First-principles data

crystal; space group; system; functional; remark; result
(2×2)-O/Ru(0001) (0.25 ML, hcp hollow); -; "Cl atom (in Cl3Si; bonded to Si; Cl-Si 2.05 Å) of the adsorbed product of the step Si2Cl6 → SiCl3* + SiCl3* (SiCl3 = trichlorosilyl), at a coverage of 0.99/nm²"; PBEsol ΔSCF on r2SCAN+rVV10 geometries; "not checked against measurements; the product may have lower forms"; BE(Cl 2p3/2) + Φ(adsorbate-free surface) − BE(Cl 2p3/2, Cl bonded to Si in Si2Cl6 gas) -1.80 eV
Ge dangling-bond defect (three Si nearest neighbors) near the interface of SiO2 with (001)-oriented relaxed Si0.75Ge0.25; -; 0.5 Å into the Si0.75Ge0.25 from interface 2, total charge 0, reaction: Ge• + NH3 → Ge-NH2 + H; DFT-r2SCAN; "one path at one site in one model; the bonds that change differ from those named; the released atom ends up bonded, not free; not checked against measurements"; energy at the top of the minimum-energy path relative to the unreacted neutral dangling bond and isolated NH3 1.59 eV
β-Si3N4(0001) with 6.0 OH and 6.0 NH per nm²; -; Al atom (bonded to 3 C, and to O of the surface) of intact adsorbed AlMe3, coverage 0.67 per nm²; PBEsol ΔSCF on r2SCAN+rVV10 geometries; "not checked against measurements; the surface is metastable, as it has a lower form"; Al 2p3/2 core-level shift vs. Al bonded to 3 C in gas-phase Al(CH3)3 -1.51 eV
bare monoclinic-phase ZrO2 (001) substrate; -; "C atom (in C2H5S; bonded to 2 H, C and S) of reacted EtSH (split into C2H5S (on Zr) and H (on O)), at a coverage of 0.93/nm²"; r2SCAN on r2SCAN+rVV10 geometries; "the surface is metastable, as it has a lower form; other products may be lower"; "ground-state QTAIM charge of C 0.00 e; Bader charge on C in the core-hole state, including the charge of the hole -1.04 e; screening electrons gained by the adsorbate with the core hole (Bader count, which overstates charge transfer) 0.22"
amorphous ternary oxide containing indium and gallium in a mole ratio of 1 to 2; -; In atom (bonded to 6 O at 2.00 to 2.61 Å), quenched, defect-free, sample ID 7; DFT-r2SCAN; "such values missed their lab check, which had only other elements; a learned potential made the glass"; "C_Q (e²qQ/h) of ¹¹⁵In -352 MHz; EFG tensor asymmetry 0.08"
rhombohedral perovskite lanthanum aluminate; -; point defect P_{La}; DD-RSH-CAM; a further charge may be stable; "most positive thermodynamically stable charge state 2 e; lowest stable charge state 0.00 e"
porous organosilicate glass (SiCOH) with two methyl groups to three Si (modelled as Si27C18O45H54); -; reaction Si-CH3 + CH3OH → Si-OCH3 + CH4 of one molecule with one Si-CH3 bond, at one 1.84 Å bond picked as typical, with the attacked Si bonded to 3 O and 1 C, and the leaving C to 3 H and 1 Si at angles of 109°, 111° and 112° to the bond; rev-vdW-DF2 on r2SCAN+rVV10 geometries; "not checked against measurements; the glass is a bond-switching model"; pre-reactive complex energy relative to the separated reactants (free molecule and empty glass) -0.51 eV
Zr-substituted InAs (F-43m, 3.12% Zr occupancy on the In site, 5.6×10²⁰ cm⁻³); -; periodic array of neutral dopants, at the undoped r2SCAN+rVV10 lattice, site symmetry 222, no spin-orbit coupling; TASK on r2SCAN geometries; "not checked against measurements; another form is close in energy, and other methods may prefer it; one dopant per cell can't show mixed charge states; dopant states pin the Fermi level, so the carrier count is an estimate"; free-electron-to-donor ratio n/ND 0.05
non-crystalline InGaZnO4 carrying 6.9 OH per nm² of surface; -; "surface Zn atom (bonded to 4 O; 2.6 Å below the adsorbate-free surface's top heavy atom) beside the adsorbed product of the step O-Si(OEt)3* + H2O → O-Si(OH)(OEt)2* + EtOH (earlier: Si(OEt)4 binds at O-H and loses OEt as EtOH), at a coverage of 0.86/nm²"; HSE06 ΔSCF on r2SCAN+rVV10 geometries; "its lab check passed, but had no case like this; one small patch, and a learned potential made the glass; the surface is metastable, as it has a lower form; the product may have lower forms"; ΔEB(Zn 2p3/2) relative to the substrate line 0.09 eV
hydroxyl-covered monoclinic HfO2(001) with a bridging OH density of 7.6 × 10¹⁴ cm⁻²; -; "surface Hf atom (bonded to 6 O, and to F of the adsorbate; 1.1 Å below the adsorbate-free surface's top heavy atom) beside reacted MoF6 (split into F5MoO (with O from the slab, on Hf) and F (on Hf)), at a coverage of 0.95/nm²"; HSE06 ΔSCF on r2SCAN+rVV10 geometries; "its lab check passed, but had no case like this; other products may be lower; less sure for a transition metal in a compound"; ΔEB(Hf 4f7/2) relative to the substrate line 0.02 eV
amorphous In-Ga-Zn oxide (In:Ga:Zn = 1:2:1); -; mean spectrum of 8 random O atoms, defect-free, quenched sample 8, 1 eV broadening, energy scale calibrated to ZnO's measured peak; r2SCAN with half a core hole; "such values missed their lab check; a learned potential made the glass"; "E_onset (O K-edge, σ = 0.25 Mb) 532.21 eV; spectral centroid Ec of the oxygen K-edge absorption in the range 528 to 548 eV 538.97 eV; photon energy at the only peak of the oxygen K-edge X-ray absorption spectrum 535.1 eV"
Ge:Mg (Fd-3m, [Mg] = 3.4×10²⁰ cm⁻³, 0.781% of Ge sites); -; periodic neutral impurities, r2SCAN lattice of the undoped host, spin-orbit coupling neglected, conduction band minimum taken at the L point; TASK on r2SCAN geometries; not checked against measurements; "valence band maximum minus Fermi energy for the pristine crystal with an equal number of holes in the rigid-band picture 0.361 eV; electronic density of states at EF from the undoped band structure, held rigid with the same number of valence band holes 3.1e+21 per eV per cm³"
cubic boron nitride (BN); F-43m; point defect Nb_{B}; DFT-HSE06; -; luminescence band width at 300 K for capture of a hole by the defect with charge 0 0.58 eV
interstitially incorporated Hf in amorphous Pd80Si20; -; largest interstitial voids as initial sites, relaxed, arithmetic mean over sites; DFT-r2SCAN; "this method missed its lab check; a learned potential made the glass; other atoms move most in some hops; single hops understate the barrier to diffusion"; lowest single-hop migration barrier 0.99 eV
amorphous Al2O3 on amorphous InGaZn4O7; -; "Zn atom (bonded to 4 O at 1.96 to 2.13 Å; 4.1 Å from the defect's centre; 1.3 Å into the amorphous Al2O3 from the interface) at C on O's site with added H (charge +7; 2.8 Å into the amorphous InGaZn4O7 from the interface) in a stack"; PBEsol ΔSCF on HSE06 geometries; "atoms' shifts narrowly missed their lab check; one small model of the interface; includes a wider rearrangement of the stack; an unsure alignment; atoms move off their sites"; "Zn 2p chemical shift relative to the same atom in the absence of the defect 1.78 eV; Zn 2p core-level shift in the initial-state approximation, with respect to the same atom in the absence of the defect 1.58 eV; final-state (screening) contribution to the Zn 2p binding energy shift relative to the same atom in the defect-free structure 0.20 eV"
S at the O site near the interface of a-HfO2 on ML MoS2; -; 3-coordinated site (all Hf) in amorphous HfO2, 6.0 Å away from interface 1; HSE06+D3(BJ); "one site in one model; a metastable level; this method missed its lab check"; "thermodynamic transition level ε(+1/0) relative to the valence band maximum of amorphous HfO2 1.29 eV; conduction band minimum of amorphous HfO2 minus the (+1/0) charge transition level 4.26 eV"
amorphous phase of In-Ga-Zn-O with 2:1:1 cation stoichiometry; -; "O atom (neighbours Ga at 2.03 Å (which has 5 O), In at 2.11 Å (5 O), In at 2.14 Å (5 O), In at 2.24 Å (4 O); 2.49 Å from the defect) at an O vacancy holding one H (charge +1; as H on metal; the missing O was bonded to 3 In; nearest metals In at 1.9 Å, In at 2.1 Å, In at 2.3 Å, In at 3.1 Å and Ga at 3.3 Å)"; LAK on r2SCAN geometries; "such values missed their lab check; a learned potential made the glass; the sign means little, as η is near 1"; "electric quadrupole coupling constant C_Q of the O-17 nucleus 1.59 MHz; EFG tensor asymmetry 0.92"
amorphous ternary oxide containing indium and gallium in a mole ratio of 3 to 1; -; "In atom (neighbours O at 2.06, 2.10, 2.18 and 2.29 Å; H at 1.74 Å; nearest metal In at 3.20 Å; 1.74 Å from the defect) at an O vacancy holding one H (charge -1; as H on metal; the missing O was bonded to 4 In; nearest metals In at 1.7 Å, In at 2.3 Å, In at 2.4 Å, In at 2.7 Å and In at 3.2 Å)"; DFT-r2SCAN; "such values missed their lab check, which had only other elements; a learned potential made the glass; it may ionize in a larger cell; metals trap two of the electrons, and in HSE06 such forms are almost never as stable as charge +1; the sign means little, as η is near 1"; "C_Q (e²qQ/h) of ¹¹⁵In -415 MHz; EFG tensor asymmetry 0.90"
intermediate in the gas-phase formation of Hf(C2H5)I3 and Al(C2H5)2I from HfI4 and Al(C2H5)3 via ligand exchange; -; singlet state, after bond formation but before bond cleavage; PBE0-D3(BJ)//ωB97X-D3(BJ); not checked against measurements; H − H(separated reactants) at 298 K -87.8 kJ mol⁻¹
cubic ruthenium monosilicide (RuSi); Pm-3m; point defect Fe_{i}; DFT-r2SCAN; -; "net Bader charge of iron -0.81 e; local magnetic moment on Fe 0 Bohr magnetons; trace of the relaxation volume tensor 20.2 Å3; minimum Fe-Si distance 2.05 Å; minimum Fe-Ru distance 2.08 Å"
oxygen vacancy in amorphous Ga–Zn–O (Ga:Zn = 1:5); -; per-site values, averaged; DFT-r2SCAN; "a learned potential made the glass; not checked against measurements; the RPA puts such levels lower in energy"; "E_CBM - E(+2/0) 0.04 eV; thermodynamic transition level ε(+2/0) measured downwards from the CBM, after any downhill hop in each charge state -0.12 eV"
cubic gallium arsenide (GaAs); F-43m; Au on Ga's site at the Ga core of the Lomer edge dislocation, Burgers vector 1/2⟨110⟩, line along ⟨110⟩, glide plane (001), core structure: 5/7 ring, one defect per 16.0 Å of line; DFT-r2SCAN; the crystal between the cell's cores is strongly sheared; "shortest bond length of Au at the dislocation core in the -1 charge state 2.48 Å; Loewdin partial charge of the gold atom at the dislocation core, for overall defect charge -1 0.64 e; m_Hirshfeld(Au) at the dislocation core, q = -1 0.18 Bohr magnetons; distance of the lowest-energy site from the dislocation core centre, charge state -1 8.9 Å; percentage excess in Voronoi volume, in the pristine core, at its preferred site in charge state -1 1.5 %"
reaction Rh(C2H4)2(acac)* → Rh(C2H4)2* + acac* on Rh(111) precovered with 5.7 NH per nm²; -; 1.57 nm² cell, acac: acetylacetonate; harmonic transition-state theory on RPBE//rev-vdW-DF2; "the barrier may be far too high, as the path may not begin at the reactant's lowest pose; any barrier to entering the layer is left out; may be too fast, as any rise to the separated fragments isn't counted"; log10 of the unblocked reaction probability per gas-surface encounter at 300 °C (no blocking by the layer) -33.6
Ga3AlP4; P-43m; Sb on Al's site, an ordered alloy, with the pure elements as reservoirs; rev-vdW-DF2 with HSE06 band edges; not checked against measurements; "defect formation energy with EF halfway between the VBM and CBM 3.37 eV; most stable charge state with the Fermi level at midgap 1 e"
fluorinated anatase TiO2(101), with 10.3 F per nm²; -; reaction Ti(NMe2)4* → Ti vacancy + Ti(NMe2)4(g) at a top Ti atom (originally bonded to 4 O and 2 F), surface area of 1.16 nm² per cell; r2SCAN+rVV10; "not checked against measurements; a state may be metastable"; etch product desorption energy 2.43 eV
gas-phase dissociative ionization e⁻ + Te(NH2)(NHtBu) → Te(NH2)⁺ + NHtBu + 2 e⁻; -; -; r2SCAN-D4//ωB97X-D3(BJ); "not checked against measurements; a ground state's spin is unsure"; thermodynamic threshold energy at 0 K 10.01 eV
intragranular diffusion of S in bulk Cu; -; -; r2SCAN+rVV10; the same calculation in r2SCAN missed its lab check; activation energy for diffusion (including any defect formation energy) 1.59 eV
V_N–Cl complex near the Si3N4/polar Al0.25Ga0.75N interface; -; in Al0.25Ga0.75N, 1.4 Å from the metal-polar Al0.25Ga0.75N(0001)/Si3N4 interface (no. 1); HISS; "one site in one model; not checked against measurements"; "Cl binding energy at fixed charge state q = +2 (free-atom reference, positive = bound) 3.79 eV; binding energy relative to an isolated Cl atom (positive if bound) with the Fermi level at the valence band maximum of Al0.25Ga0.75N 2.61 eV; binding energy with respect to free atomic chlorine for a mid-gap Fermi level in Al0.25Ga0.75N (positive means favourable) 2.48 eV; energy gain on capture of a neutral Cl atom from vacuum (Fermi level at the Al0.25Ga0.75N conduction-band minimum, positive if exothermic) -1.20 eV"
(001) surface of monoclinic WO3, bare at first, after ligand exchange of 0.9 O per nm² at a ratio of 2 F per O; -; surface area of 1.08 nm² per cell; r2SCAN+rVV10; -; no. of broken back bonds (whole cell) 0
amorphous phase of In-Ga-Zn-O with 3:2:1 cation stoichiometry; -; "Ga atom (bonded to 4 O; 3.55 Å from the defect) at interstitial H (charge -1; as a hydroxyl; nearest metals In at 2.4 Å, Zn at 2.4 Å, In at 2.5 Å, Ga at 2.6 Å and In at 3.1 Å)"; LAK on r2SCAN geometries; "such values missed their lab check; a learned potential made the glass; metals trap two of the electrons, and in HSE06 such forms are almost never as stable as charge +1"; ⁷¹Ga QCC (C_Q) 21.3 MHz
α-cristobalite SiO2 cut along the (101) plane and hydroxylated to 4.9 Q³ Si–OH groups per nm²; -; etch step (*O)3SiCl + HCl(g) + H2O(g) → (*O)2SiCl2 + *OH + H2O(g) (HCl breaking the Si-O back bond, with H2O as the proton's relay), simulation cell of 1.63 nm²; HSE06-D3(BJ)//r2SCAN+rVV10 with a CCSD(T) cluster correction; "not checked against measurements; a better way to the gas may need less"; desorption energy E_des of the volatile product 0.30 eV
oxygen interstitial near the interface between monoclinic ZrO2(001) and amorphous SiO2; -; 3.6 Å into the monoclinic ZrO2 from interface 1, bonded to 1 O + 3 Zr at charge +2, bonded to 3 Zr at charge -2, Fermi level at the VBM of monoclinic ZrO2, against O2 molecules; DFT-r2SCAN; "one site in one model; the defect moves or rebonds away from this site; not checked against measurements"; E_form(q = 0) 1.32 eV